When WFr₃F₈ (I4̄2m, No. 121) is calculated with DFT-HSE06, the maximum absolute local magnetic moment on W (atomic-sphere integration) is 0.51 μB.
When MgSr₈ (I4/mmm, No. 139) is calculated with DFT-r2SCAN, the reflectance at a wavelength of 450 nm is 57 %, the reflectance at a wavelength of 550 nm is 71 %, the reflectance at a wavelength of 633 nm is 71 % and the reflectance at a wavelength of 650 nm is 71 %.
We ran r2SCAN+rVV10 on Bi₂Te₇Cl₈ (P1̄, No. 2) and found that its elastic constant C44 is 8.5 GPa, its elastic constant C55 is 10.8 GPa, its elastic constant C66 is 13.2 GPa, its elastic constant C14 is -0.1 GPa, its elastic constant C15 is 4.2 GPa and its elastic constant C16 is -1.7 GPa.
We ran DFT-r2SCAN on Zn₆Au₈Ag (R3̄, No. 148) and found that its Ag 4d projected DOS at the Fermi level (states/eV per Ag atom) is 0.034, its Au 5d projected DOS at the Fermi level (states/eV per Au atom) is 0.064 and its Zn 3d projected DOS at the Fermi level (states/eV per Zn atom) is 0.006.
We ran r2SCAN+rVV10 on LuCsS₂ (P6₃/mmc, No. 194) and found that its minimum Lu–S interatomic distance is 2.71 Å and its minimum Cs–S interatomic distance is 3.43 Å.
We ran DFT-r2SCAN on Pa₂NHSe₂ (Ibam, No. 72) and found that its Vzz(N) is -0.44 ×10²¹ V/m², its quadrupole asymmetry parameter for nitrogen is 0.45, its magnitude of the N quadrupole coupling constant is 0.218 MHz, its highest NQR transition frequency for N is 0.188 MHz, its Vzz(H) is 0.08 ×10²¹ V/m² and its quadrupole asymmetry parameter for hydrogen is 0.08.
We ran r2SCAN+rVV10 shifted to the HSE06 gap on C₇H₆Cl₂N₂S (P1̄, No. 2) and found that its long-wavelength refractive index is 1.86, its high-frequency dielectric constant is 3.45, its refractive index at 589 nm is 1.91, its optical anisotropy Δn in the long-wavelength limit is 0.407, its double refraction for 589 nm light is 0.462 and its Vd is 21.
When Li4Zn(NH2)6 (C2221) is calculated with DFT-r2SCAN, the dE_g/dP is 115 meV/GPa, the computed volume deformation potential of the band gap aV is -2.49 eV, the computed direct-gap volume deformation potential aV is -2.49 eV and the bulk modulus of elasticity is 21.7 GPa.
We ran DFT-r2SCAN on GaLa₄Sb (C2/c, No. 15) and found that its Vzz(Ga) is 7.55 ×10²¹ V/m², its quadrupole asymmetry parameter for gallium is 0.18, its magnitude of the Ga quadrupole coupling constant is 31.2 MHz, its highest NQR transition frequency for Ga is 15.7 MHz, its Vzz(Sb) is 6.62 ×10²¹ V/m² and its quadrupole asymmetry parameter for antimony is 0.02.
We ran DFT-r2SCAN on SrCu6Si2 (P4/mmm) and found that its formation energy is -0.18 eV atom⁻¹.
We ran r2SCAN+rVV10 on C₁₄H₁₃NO₂ (P1̄, No. 2) and found that its elastic constant C44 is 7.2 GPa, its elastic constant C55 is 7.2 GPa, its elastic constant C66 is 6.1 GPa, its elastic constant C14 is -0.1 GPa, its elastic constant C15 is -1.5 GPa and its elastic constant C16 is 0.0 GPa.
When Nb3Mn8Rh (P3m1) is calculated with DFT-r2SCAN, the net spin moment is 0.00 μB/atom.
When Co₂Fe₃Y (P6/mmm, No. 191) is calculated with DFT-r2SCAN, the Bader partial charge averaged over Y sites is 1.68 e, the Bader partial charge averaged over Fe sites is -0.17 e and the Bader partial charge averaged over Co sites is -0.59 e.
When Y2Pt3Ga9 (C2/c) is calculated with DFT-r2SCAN, the computed electronic band gap Eg with SOC included is 0.00 eV.
We ran DFT-r2SCAN on Y3Ga11 (Immm) and found that its Y 4d electron count per atom (filled states) is 2.2, its EF-referenced center of mass of the occupied Y 4d partial DOS is -2.84 eV, its Ga 4s electron count per atom (filled states) is 1.0, its EF-referenced center of mass of the occupied Ga 4s partial DOS is -6.91 eV, its Ga 4p electron count per atom (filled states) is 2.1 and its EF-referenced center of mass of the occupied Ga 4p partial DOS is -4.17 eV.
We ran r2SCAN+rVV10 on C₁₉H₁₇N (P2₁, No. 4) and found that its effective mass of electrons is 4.80 m_0.
We ran DFT-r2SCAN on Ca₂K₂PoO₆ (C2/m, No. 12) and found that its hole effective mass along [010] is 2.9 m_0, its hole effective mass at 3° from the a axis is 4.6 m_0 and its hole effective mass mh* at 3° from the (001) normal is 11 m_0.
When SiPF (R3m, No. 160) is calculated with r2SCAN+rVV10, the effective mass of electrons is 0.33 m_0.
We ran DFT-r2SCAN on Sn₅RhLa₃ (P6̄2m, No. 189) and found that its volume-specific absorption cross-section σ_abs/V of a small sphere in H₂O (400–700 nm) is 13 μm²/μm³ and its volume-specific absorption cross-section σ_abs/V of a small sphere in H₂O (700–1350 nm) is 5.6 μm²/μm³.
When Ni₆Y₁₂Sb (Im3̄, No. 204) is calculated with DFT-r2SCAN, the total spin moment (SOC included) is 1.22 μB per formula unit.
When KNpV2O8 (C2/m) is calculated with DFT-r2SCAN, the magnitude of ms(Np) with SOC is 1.64 μB and the total spin moment (SOC included) is 1.88 μB per formula unit.
When C₁₀H₁₇N₃O₄ (P2₁, No. 4) is calculated with r2SCAN+rVV10, the mean Bader basin volume V_Bader of C is 7.1 Å^3, the mean Bader basin volume V_Bader of H is 5.1 Å^3, the mean Bader basin volume V_Bader of O is 17.6 Å^3 and the mean Bader basin volume V_Bader of N is 13.5 Å^3.
We ran r2SCAN+rVV10 on C₄SBr₄ (Pc, No. 7) and found that its valence-band separation Ev1 − Ev2 is 0.00 eV.
We ran r2SCAN+rVV10 on TaKI₃Cl₃ (R3m, No. 160) and found that its Vzz(K) is 0.27 ×10²¹ V/m², its quadrupole asymmetry parameter for potassium is 0.00, its magnitude of the K quadrupole coupling constant is 0.397 MHz, its highest NQR transition frequency for K is 0.198 MHz, its Vzz(Ta) is 0.008 ×10²¹ V/m² and its quadrupole asymmetry parameter for tantalum is 0.00.
When Bi₂ScNaK₂ (Ibam, No. 72) is calculated with DFT-HSE06, the computed Eg^dir is 1.52 eV, the computed electronic band gap Eg with SOC included is 1.22 eV and the computed SOC-corrected minimum direct gap is 1.38 eV.
When I2O5 (P21/c) is calculated with DFT-HSE06, the computed Eg^dir is 4.09 eV, the computed electronic band gap Eg with SOC included is 3.94 eV and the computed SOC-corrected minimum direct gap is 4.00 eV.
We ran DFT-r2SCAN on PdYAs₂ (P4/nmm, No. 129) and found that its real part ε1 of the complex permittivity for 633 nm light is -3.2 and its imaginary relative permittivity (2nk) at 633 nm is 7.0.
We ran DFT-HSE06 on ZnCaSrAs₂ (Cmc2₁, No. 36) and found that its computed Eg^dir is 1.46 eV and its computed electronic band gap Eg with SOC included is 1.23 eV.
When Al₂AgPdLa (P4/nmm, No. 129) is calculated with DFT-r2SCAN, the atomic volume is 20.6 Å³/atom.
We ran DFT-r2SCAN on Sn₂Al₃MnLa₃ (P6̄2m, No. 189) and found that its computed electronic band gap Eg with SOC included is 0.00 eV.
We ran DFT-r2SCAN on KNiUS4 (P21/m) and found that its Drude plasma frequency is 0.39 eV, its Fermi velocity vF (rms) is 0.92 ×10⁵ m/s, its resistivity–mean free path product (ρλ) is 342 ×10⁻¹⁶ Ω m², its lowest plasma frequency ωp is 0.03 eV, its Drude plasma energy (maximum over directions) is 0.51 eV and its resistivity × MFP along the best axis is 175 ×10⁻¹⁶ Ω m².
When Dy₅B₂O₆F₉ (C2/c, No. 15) is calculated with DFT-r2SCAN (remark: 4f levels left out), the E_hull is 12 meV per atom and the crystallographic density Dx is 7.31 g/cm³.